1. BaGeO3 in P-1, gap: HSE06, wavelength: 589, thickness: 500: r²SCAN+rVV10 with independent particles and HSE06's gap, at long wavelengths long-wave refractive index by independent particles 1.74, long-wave birefringence by independent particles 0.008 [observed: BaGeO3 (hexagonal): refractive index 1.678 (at 589 nm, least principal value)]
2. ZrTiN₂ in P4/mmm, No. 123: DFT (PBEsol) formation energy -1.8 eV/atom